Computed values

Q: What does r2SCAN give for C5MoSi4 (#160) (biaxially strained by +1% in the (0001) plane, cell otherwise fixed)?
A: The average nearest-neighbor distance is 1.914 Å, the shortest bond length from Si to its first coordination sphere is 1.899 Å and the maximum first-shell Si–neighbour separation r_max is 1.918 Å.

Q: What does r2SCAN give for Pb3Te5Zn2 (#166)?
A: The volumetric mass density is 7.697 g/cc, the average nearest-neighbor distance is 3.050 Å, the lattice parameter along the a axis is 4.361 Å, the lattice parameter c is 54.63 Å and the mean Zn-site bond distance (CN = 6) is 2.940 Å.

Task: estimate the r²SCAN+D3(BJ) result for InAs (Fm-3m) (on the lattice of InSb).
Answer: electronic density of states near the Fermi level (within about 0.2 eV) 0.728 states/eV per atom and Fermi-surface average of v_F 7.006 10⁵ m/s

Task: estimate the PET-OMat-S (machine-learned potential) result for SnGe5SeTe5 (Pm).
Answer: bulk modulus K 31 GPa